[a mean-field microkinetic model on RPBE//rev-vdW-DF2 (worse than guessing on published processes)] thermal ALD of W on W(110) from W(CO)6, then N2O, doses: 10 Pa for 2 s then 100 Pa for 10 s, with 5 s purges (remark: this model missed its lab check; the model has no sink for the precursor's carbon, so any that stays limits growth; saturation is unsure, as dense layers rebuild the surface; no growth of W, with solid WO3 favoured; that may be false, as this functional puts deposition too far uphill): net W growth per cycle (100 °C) = 0.00 atoms/nm², net W growth per cycle (200 °C) = 0.00 atoms/nm², net W growth per cycle (400 °C) = 0.00 atoms/nm²